Computed values

Crystal  Symmetry  Case  Method  Result
braggite (PdPt$_{3}$S$_{4}$)  -  (121) face  r²SCAN+rVV10  surface energy 1.27 J/m²
BeSiP2  I-42d  (110) surface  r²SCAN+rVV10  ionisation energy by the slab's functional 5.77 eV; electron affinity by the slab's functional 4.36 eV
Ca(OCN)2  Fdd2  -  r2SCAN meta-GGA  volume 12.8 Å³ per atom
L12 Pt$_{3}$Pb (110)  Pm$\bar{3}$m  -  r²SCAN+rVV10  surface energy 1.54 J/m²